Calculated properties

triclinic In<sub>5</sub>GaAs<sub>2</sub>P<sub>4</sub> in P1
functional: r2SCAN+rVV10
energy of mixing from Ga3AsP2 and In3AsP2 in the Cc structure: 9.616 meV/atom